First-principles data

compound & theory & remark & result & measured \\
\hline
ZrAl$_{3}$/Ga$_{2}$AsP (001) & r2SCAN with HSE06 band edges & this method failed its lab check & Schottky barrier to the conduction band 1.15 eV; Schottky barrier to the valence band 0.65 eV & - \\
Ni$_{3}$Si/Si (111), with segregated Sn & r2SCAN with HSE06 band edges & this method failed its lab check & Schottky barrier to the conduction band 0.55 eV; Schottky barrier to the valence band 0.56 eV & - \\
GdSi on GaSb(001) & r2SCAN with HSE06 band edges & this method failed a lab check: a barrier's change between two contacts on one III–V crystal; this method failed a lab check: a barrier's change between two nitrides or other such compounds on Si or Ge; 4f levels left out & Schottky barrier to the conduction band 0.24 eV; Schottky barrier to the valence band 0.30 eV & - \\
Al (001) in contact with MgF$_{2}$ (100) (rutile structure) & r2SCAN+rVV10 with HSE06 band edges & - & Schottky barrier to the conduction band 2.61 eV & - \\
Mo(110) on HfO2(001) (baddeleyite structure) & r2SCAN+rVV10 with HSE06 band edges & - & Schottky barrier to the conduction band 1.54 eV & - \\
Pmmn CuTe (001)/Fm$\bar{3}$m HoN (100) Schottky contact & r2SCAN+rVV10 with HSE06 band edges & this method failed a lab check: a barrier's change between two metals on one substrate; 4f levels left out & Schottky barrier to the conduction band 0.59 eV; Schottky barrier to the valence band 0.24 eV & - \\
P6$_{3}$/mmc Nb$_{4}$AlC$_{3}$ (0001)/Fm$\bar{3}$m CaF$_{2}$ (110) Schottky contact & r2SCAN+rVV10 with HSE06 band edges & this method failed a lab check: a barrier's change between two metals on one substrate & Schottky barrier to the conduction band 2.79 eV; Schottky barrier to the valence band 6.70 eV & - \\
CuAl/AlGaSb$_{2}$ (110) & r2SCAN with HSE06 band edges & this method failed its lab check & Schottky barrier to the conduction band 0.49 eV; Schottky barrier to the valence band 0.35 eV & - \\
TaSi2 on Si(110), with segregated Be & r2SCAN with HSE06 band edges & this method failed its lab check & Schottky barrier to the conduction band 0.47 eV; Schottky barrier to the valence band 0.65 eV & - \\
Ga(010) on TiO2(101) (rutile structure) & r2SCAN+rVV10 with HSE06 band edges & - & Schottky barrier to the conduction band 0.45 eV & - \\
monolayer HfSe$_{2}$ on a Sn (101) electrode & r2SCAN+rVV10 with HSE06 band edges & this method failed a lab check: a barrier's change between two contacts, against spectra & Schottky barrier to the conduction band 0.22 eV; Schottky barrier to the valence band 0.916 eV & - \\
Ga/InP (110) & r2SCAN with HSE06 band edges & this method failed a lab check: a barrier's change between two contacts on one III–V crystal; this method failed a lab check: a barrier's change between two nitrides or other such compounds on Si or Ge & Schottky barrier to the conduction band 0.48 eV; Schottky barrier to the valence band 0.86 eV & Ga on InP: Schottky barrier for electrons = 0.6 eV (single crystal, (110) face, n-type, clean UHV-cleaved surface, I-V) \\
I4/mmm Pt$_{2}$Si (100)/P6$_{3}$/mmc GaSe (0001) Schottky contact & r2SCAN+rVV10 with HSE06 band edges & this method failed a lab check: a barrier's change between two metals on one substrate & Schottky barrier to the conduction band 0.69 eV; Schottky barrier to the valence band 1.11 eV & - \\
amorphous B1O0.33N0.78 on 4H-SiC & r2SCAN with hybrid band edges & a learned potential made the glass; this method failed a lab check: barrier for electrons & conduction-band edge of B$_{1}$O$_{0.33}$N$_{0.78}$ above that of 4H-SiC 2.566 eV & - \\
P6/mmm MgB2(10-11) on P63/mmc BN(0001) & r2SCAN+rVV10 with HSE06 band edges & this method failed a lab check: a barrier's change between two metals on one substrate & Schottky barrier to the conduction band 1.94 eV; Schottky barrier to the valence band 3.58 eV & - \\
Pm$\bar{3}$n Cr$_{3}$Si (100)/I4/mmm Ba$_{2}$ZrS$_{4}$ (001) Schottky contact & r2SCAN+rVV10 with HSE06 band edges & this method failed a lab check: a barrier's change between two metals on one substrate & Schottky barrier to the conduction band -1.06 eV; Schottky barrier to the valence band 2.42 eV & - \\
P6$_{3}$/mmc Zr (0001)/F$\bar{4}$3m GaP (110) Schottky contact & r2SCAN+rVV10 with HSE06 band edges & this method failed a lab check: a barrier's change between two metals on one substrate & Schottky barrier to the conduction band 1.15 eV; Schottky barrier to the valence band 1.06 eV & - \\
R-3m Ti5Al2C3(0001) on P31c Ge3N4(10-10) & r2SCAN+rVV10 with HSE06 band edges & this method failed a lab check: a barrier's change between two metals on one substrate & Schottky barrier to the conduction band 0.80 eV; Schottky barrier to the valence band 3.03 eV & - \\
I4/mcm Mo$_{5}$Ge$_{3}$ (110)/Aea2 Si$_{2}$CN$_{4}$ (100) Schottky contact & r2SCAN+rVV10 with HSE06 band edges & this method failed a lab check: a barrier's change between two metals on one substrate & Schottky barrier to the conduction band 3.06 eV; Schottky barrier to the valence band 2.70 eV & - \\
monolayer WSSe (Se side down) on a Tl (10$\bar{1}$0) electrode & r2SCAN+rVV10 with HSE06 band edges & this method failed a lab check: a barrier's change between two contacts, against spectra & Schottky barrier to the conduction band 0.594 eV; Schottky barrier to the valence band 1.336 eV & - \\
Be2Fe on 4H-SiC(000-1) & r2SCAN with HSE06 band edges & this method failed its lab check & Schottky barrier to the conduction band 1.37 eV; Schottky barrier to the valence band 1.77 eV & - \\
Nb$_{2}$O$_{5}$ deposited on 4H-SiC & r2SCAN with hybrid band edges & a learned potential made the glass; this method failed a lab check: barrier for electrons & conduction-band edge of Nb$_{2}$O$_{5}$ above that of 4H-SiC -0.182 eV & - \\
Pm-3m LaPb3(100) on R-3c Fe2O3(10-11) & r2SCAN+rVV10 with HSE06 band edges & this method failed a lab check: a barrier's change between two metals on one substrate & Schottky barrier to the conduction band 1.18 eV; Schottky barrier to the valence band 2.26 eV & - \\
Be on GaAs(110) & r2SCAN with HSE06 band edges & this method failed a lab check: a barrier's change between two contacts on one III–V crystal; this method failed a lab check: a barrier's change between two nitrides or other such compounds on Si or Ge & Schottky barrier to the conduction band 0.40 eV; Schottky barrier to the valence band 0.83 eV & Be on GaAs: Schottky barrier for electrons = 0.81 eV (single crystal, (110) face, n-type, clean surface, internal photoemission) \\